{"compound": "KCr5S8", "space_group": "C2/m", "system": "(91-1) surface, ending in KCr5S8 over KCr5S8, from the bulk band edges", "method": "HSE06", "VBM depth below vacuum [eV]": 5.6}
{"compound": "3R-tungsten disulfide", "space_group": "R3m", "system": "Cl replacing S, site 3a at 0 0 0.42, in the growth that favours it most", "method": "r²SCAN+rVV10 with HSE06 band edges", "formation energy at the VBM for charge state +1 [eV]": 0.46, "formation energy at the VBM for charge state 0 [eV]": 1.58, "formation energy at the VBM for charge state -1 [eV]": 3.03}
{"compound": "LiBeN", "space_group": "P21/c", "system": "Co on Li's site", "method": "r²SCAN with HSE06 band edges", "double donor level (+2/+1) above Ev [eV]": 0.48, "double donor level (+2/+1) below Ec [eV]": 3.42, "donor level (+1/0) above Ev [eV]": 2.09, "donor ionization energy (+1/0) [eV]": 1.81, "acceptor ionization energy (0/-1) [eV]": 3.69, "acceptor level (0/-1) below Ec [eV]": 0.21}
{"compound": "wurtz-stannite Ag2CdSiS4", "system": "P replacing Si", "method": "r²SCAN with HSE06 band edges", "remark": "further charges may be stable", "transition level (+1/-1) above Ev [eV]": 1.77, "transition level (+1/-1) below Ec [eV]": 0.43}
{"compound": "BaCu2Te2", "space_group": "Pnma", "system": "(100) surface, ending in Ba over Te, from the bulk band edges", "method": "HSE06", "conduction band minimum below the vacuum level [eV]": 2.6}
{"compound": "monoclinic CdC4N2H4Cl2", "space_group": "C2/m", "system": "Se replacing Cl", "method": "r²SCAN+rVV10 with HSE06 band edges", "unpaired electron count at charge +1": 0.00, "unpaired electron count at charge 0": 1, "unpaired electron count at charge -1": 0.00}
{"compound": "chalcopyrite MgSnAs2", "space_group": "I-42d", "system": "Sm replacing Mg", "method": "HSE06", "remark": "4f levels left out", "donor level (+1/0) above Ev [eV]": 1.29, "donor ionization energy (+1/0) [eV]": 0.01}
{"compound": "ZnInAlO4", "space_group": "Cmcm", "system": "Mn on Zn's site", "method": "r²SCAN with HSE06 band edges", "remark": "further charges may be stable", "ZPL energy for electron capture by the +1 charge state [eV]": 1.83, "dFC (electron capture, initial charge state +1) [eV]": 1.15, "average phonon energy for electron capture in charge state +1 [meV]": 72, "HR factor S, lower limit (e⁻ capture, charge state +1)": 16.1, "classical ΔEb for nonradiative electron capture at charge +1 [eV]": 0.10}
{"compound": "orthorhombic scandium tungstate", "space_group": "Pbcn", "system": "Sc on the W site, site 8d at 0.14 0.4 0.38", "method": "r²SCAN with HSE06 band edges", "remark": "further charges may be stable", "zero-phonon energy for hole capture at a centre of charge -1 [eV]": 3.05, "Franck-Condon shift dFC for capture of a hole by a center of charge -1 [eV]": 1.20, "mean phonon energy of the q → q + 1 hole-capture transition with q = -1 [meV]": 61, "HR factor S, lower limit (h⁺ capture, charge state -1)": 19.7, "classical barrier ΔEb for non-radiative hole capture in the -1 charge state [eV]": 0.72, "Eem (radiative h⁺ capture, initial charge -1) [eV]": 1.85}
{"compound": "double perovskite Y2CoRuO6(010)", "system": "top layer 2 O, then Y, from the bulk band edges", "method": "r²SCAN+U", "conduction band minimum below the vacuum level [eV]": 4.2}
{"compound": "rhombohedral Li8TaNb7O24", "space_group": "R3", "system": "Ti replacing Nb, site 9b at 0.17 0.83 0.11", "method": "r²SCAN with HSE06 band edges", "remark": "further charges may be stable", "unpaired electron count at charge +3": 0.00, "unpaired electron count at charge +2": 1, "unpaired electron count at charge -1": 0.00}
{"compound": "Cu2Ga2Se3S", "space_group": "C2", "system": "Se vacancy, site 2a at 0 0.74 0, in the growth that favours it most", "method": "r²SCAN with HSE06 band edges", "remark": "further charges may be stable", "E_form (EF at midgap) [eV]": 1.86}
{"compound": "orthorhombic MgMn3Rh4", "space_group": "Pmmm", "system": "vacancy-mediated Rh self-diffusion, path: the easiest", "method": "r²SCAN on a learned potential's paths", "barrier height for migration [eV]": 2.43}
{"compound": "SrLaAgSe2S", "space_group": "Cmcm", "system": "S vacancy", "method": "DD-RSH-CAM", "remark": "further charges may be stable", "double donor level (+2/+1) above Ev [eV]": 1.08, "double donor level (+2/+1) below Ec [eV]": 1.48, "donor level (+1/0) above Ev [eV]": 1.20, "donor ionization energy (+1/0) [eV]": 1.36}
{"compound": "orthorhombic TaNiB(100)", "space_group": "Cmcm", "system": "top layer TaNiB, then TaNiB", "method": "r²SCAN", "direction-averaged surface stress (tensile positive) [N/m]": 1.7}
{"compound": "monoclinic Ag2CdGeTe3Se", "space_group": "Cm", "system": "Cd monovacancy", "method": "r²SCAN+rVV10 with HSE06 band edges", "acceptor ionization energy (0/-1) [eV]": 0.13, "acceptor level (0/-1) below Ec [eV]": 0.51, "double acceptor level (-1/-2) above Ev [eV]": 0.17, "double acceptor level (-1/-2) below Ec [eV]": 0.47}
{"compound": "high-pressure clinoenstatite (magnesium metasilicate)", "space_group": "C2/c", "system": "(010) face, top layer MgO2, then MgSi2O2, from the bulk band edges", "method": "r²SCAN", "VBM depth below vacuum [eV]": 7.4}
{"compound": "triclinic In2O(PO4)", "space_group": "P-1", "system": "(10-2) face, top layer O, then O and O, from the bulk band edges", "method": "r²SCAN", "VBM depth below vacuum [eV]": 6.7}
{"compound": "MgCuAl4", "space_group": "Cmcm", "system": "neutral Cu vacancy, Cu-rich", "method": "r²SCAN", "formation energy [eV]": 1.1}
{"compound": "orthorhombic TmPtAl(100)", "space_group": "Pnma", "system": "top layer Tm, then Al", "method": "r²SCAN", "electron work function [eV]": 2.9}
{"compound": "α-quartz silica", "system": "C replacing Si neighboring Ga replacing Si", "method": "HSE06", "remark": "some electrons of C_Si(-2) may be the host's own; the host may rearrange around C_Si(-2)", "Eb (Fermi level at the conduction band minimum, isolated defects minus complex) [eV]": 0.18}
{"compound": "Ni2Ge", "space_group": "Pnma", "system": "(001) surface, ending in Ni over Ge", "method": "r²SCAN", "Δz of surface Ni (positive away from the slab center) [angstrom]": -0.24}
{"compound": "orthorhombic Sr2Sn(100)", "space_group": "Pnma", "system": "top layer Sr, then Sr", "method": "r²SCAN", "depth of empty surface states below the conduction band minimum [eV]": 0.24, "direction-averaged surface stress (tensile positive) [N/m]": 0.3}
{"compound": "monoclinic ZnP2S6", "space_group": "C2/c", "system": "Zn monovacancy, in the growth that favours it most", "method": "r²SCAN with HSE06 band edges", "remark": "further charges may be stable", "E_form (EF at midgap) [eV]": 0.42}